Calculated properties

| compound | space group | system | theory | remark | result |
|---|---|---|---|---|---|
| neutral Rb atom interacting with a neutral Cd atom in vacuum | - | pair potential normalized to the Coulomb repulsion of the bare nuclei, lowest electronic state obtained | scalar-relativistic r2SCAN | not checked against measurements | screening function of the repulsive pair potential at 2.2 Å 0.000308; screening function of the repulsive pair potential at 2.4 Å 0.000202; screening function of the repulsive pair potential at 2.6 Å 0.000126; screening function of the repulsive pair potential at 2.8 Å 7.27e-05; screening function of the repulsive pair potential at 3 Å 3.6e-05; screening function of the repulsive pair potential at 3.25 Å 6.93e-06 |
| amorphous In-Ga-Zn oxide (In:Ga:Zn = 1:1:4) | - | Zn atom (bonded to 4 O; 3.29 Å from the defect) at interstitial H (charge +1; as a hydroxyl; nearest metals Ga at 2.5 Å, Zn at 2.5 Å, Zn at 2.6 Å, Zn at 2.7 Å and In at 2.8 Å) | HSE06 on r2SCAN geometries | such values missed their lab check; a learned potential made the glass | C_Q (e²qQ/h) of ⁶⁷Zn 19.4 MHz |
| dissociative attachment process e + RhOF2 → F + RhOF⁻ in the gas phase | - | - | PBE0-D3(BJ)//ωB97X-D3(BJ) | not checked against measurements | E_th (thermochemical, 0 K) 0.63 eV |
| HF-assisted hydrolysis of the Ge–Ge bond in the germanium cluster model GeH2(GeH3)-GeH3 in aqueous solution | - | extra explicit waters: 3, etchant: 1 M, mechanism: direct (no adduct), path: alternative to the lowest found | PBE0-D3(BJ)/SMD//B3LYP-D4 | this method missed its lab check; rough, as a constrained structure stands in for a saddle; ωB97M-V's barriers for Ge and SiGe are far above those from measured etch rates | effective activation Gibbs energy at 25 °C (maximum rise above the lowest preceding minimum, reactants included) 180.4 kJ/mol |
| gas-phase dissociative electron attachment e⁻ + GeH3(SiMe3) → GeH3⁻ + SiMe3 | - | - | CCSD(T)//ωB97X-D3(BJ) | not checked against measurements | E_th (thermochemical, 0 K) 1.65 eV |
| a shorted capacitor of wurtzite Al0.67Sc0.33N (0001) between Pt(111) electrodes | - | 8 cation planes thick, ordered alloy with zigzag chains of the rarer cation, fcc Pt strained to fit the film, abrupt single-domain model, with 2/3 N added for each outermost cation at its top interface | RPBE on r2SCAN+rVV10 geometries | not checked against measurements; an electrode reconstructed; such voltages were far off in lab checks, mostly with the wrong sign | built-in voltage V_bi (top minus bottom electron barrier, D = 0) 0.28 V |
| gaseous Al(NEt2)3 | - | name: tris(diethylamido)aluminium | PBE0-D3(BJ)//ωB97X-D3(BJ) | not checked against measurements; the ion is at best metastable | adiabatic electron affinity -0.07 eV; vertical electron detachment energy of the anion 0.86 eV |
| gas-phase reaction InCl2(OSiH3) → InCl2 + OSiH3 | - | - | CCSD(T)//PBE0-D3(BJ) | not checked against measurements | DH_298 (bond dissociation enthalpy) 365.3 kJ/mol |
| freestanding (001)-oriented tetragonal ZrO2 (P42/nmc) thin film with a thickness of 6 cation layers | - | indices for (a, b, c) = (3.6, 3.6, 5.2) Å, 2 HF(ads) per 26 Å² on each side | r2SCAN+rVV10 | not checked against measurements; it may have no barrier to the lower form; only metastable | E_surf (mean of both faces, relative to the crystal and free HF at 0 K) -0.54 J/m2; energy above the monoclinic bulk (space group P21/c), with HF referenced to the free molecule at 0 K -83.5 meV per cation; mean HF uptake energy per molecule, relative to the adsorbate-free film (negative if downhill) -1.763 eV; E_rel with respect to the lowest minimum located for this film 121 meV per cation |
| rutile TiO2 with 1 Y for Ti and 1 Sb for Ti in 8 formula units | - | lowest arrangement found, stress-free, space group C2/m, the ideal rutile cell's axes a ≤ b, single domain at 0 K and fixed strain | PBEsol | the same calculation in r2SCAN+rVV10 missed its lab check; functionals disagree on whether it's polar; undoped rutile TiO2 comes out much too soft | smallest principal component of the static permittivity tensor 23.9; intermediate principal component of the diagonalized static dielectric tensor 99.0; static relative permittivity ε_r (maximum principal value) 186 |
| reduced-density amorphous InGaZnO4 (ρ = 4.75 g cm⁻³) | - | In atom (bonded to 5 O; 3.73 Å from the defect) at interstitial H (charge +1; as a hydroxyl; nearest metals Ga at 2.4 Å, In at 2.7 Å, Zn at 2.9 Å, In at 2.9 Å and Zn at 3.2 Å) | LAK on r2SCAN geometries | such values missed their lab check, which had only other elements; a learned potential made the glass | ¹¹⁵In NQCC (C_Q) 228 MHz |
| Ti2AlC | P63/mmc, #194 | H bound to the Ti vacancy | r²SCAN | not checked against measurements; the lone vacancy reconstructs, with one Al atom moved from its own site to a site of Ti | log₁₀ c_v for 50% H trapping at 100 °C (c_v in vacancies per host atom) -11.7; log₁₀ c_v for 50% H trapping at 400 °C (c_v in vacancies per host atom) -6.6; log₁₀ c_v for 50% H trapping at 800 °C (c_v in vacancies per host atom) -4.1 |